- amorphous gallium-zinc oxide (1:1 Ga:Zn), O atom (bonded to 2 Ga and 1 Zn; 3.27 Å from the defect) at an O vacancy (charge 0; the missing O was bonded to 1 Ga and 2 Zn; nearest metals Ga at 1.4 Å, Zn at 1.5 Å, Zn at 1.8 Å, Ga at 3.3 Å and Ga at 3.4 Å): LAK on r²SCAN geometries (remark: such values missed their lab check; a learned potential made the glass) quadrupole coupling C_Q of ¹⁷O 4.59 MHz
- amorphous multicomponent oxide with In, Ga and Zn cations in a mole ratio of 3:1:1, O atom (bonded to 4 In; 3.39 Å from the defect) at interstitial H (charge -1; as H on metal; nearest metals In at 1.8 Å, In at 1.9 Å, In at 3.1 Å, In at 3.3 Å and Ga at 3.4 Å): LAK on r²SCAN geometries (remark: such values missed their lab check; a learned potential made the glass; usually not the lowest form at this charge) quadrupole coupling C_Q of ¹⁷O 1.88 MHz
- amorphous indium-gallium oxide (2:1 In:Ga), O atom (bonded to 1 In and 2 Ga; 3.98 Å from the defect) at interstitial H (charge -1; as H on metal; nearest metals Ga at 1.6 Å, In at 2.1 Å, Ga at 3.0 Å, Ga at 3.1 Å and Ga at 3.4 Å): LAK on r²SCAN geometries (remark: such values missed their lab check; a learned potential made the glass; usually not the lowest form at this charge) quadrupole coupling C_Q of ¹⁷O 4.49 MHz
- amorphous In-Ga-Zn oxide (In:Ga:Zn = 1:4:1), O atom (of a hydroxyl; neighbours Ga at 2.00 Å (which has 5 O), Zn at 2.00 Å (4 O), Zn at 2.12 Å (4 O); H at 0.981 Å; 0.98 Å from the defect) at interstitial H (charge -1; as a hydroxyl; nearest metals Zn at 2.4 Å, Ga at 2.5 Å, Zn at 2.6 Å, Ga at 2.6 Å and In at 3.1 Å): DFT-r2SCAN (remark: such values missed their lab check; a learned potential made the glass; metals trap two of the electrons, and in HSE06 such forms are almost never as stable as charge +1; includes a lasting rearrangement of the glass) quadrupole coupling C_Q of ¹⁷O -4.45 MHz, field-gradient asymmetry η 0.52